Calculated properties

| formula | case | theory | remark | activation barrier from the adsorbed reactant [eV] | energy of the transition state relative to the gas-phase reactant [eV] |
|---|---|---|---|---|---|
| reaction Ru(hfac)2(CO)2* → Ru(hfac)2(CO)* + CO* on Ru(0001) | hfac: hexafluoroacetylacetonate | r²SCAN+rVV10//rev-vdW-DF2 | the same calculation in rev-vdW-DF2 missed its lab check | 0.48 | -3.97 |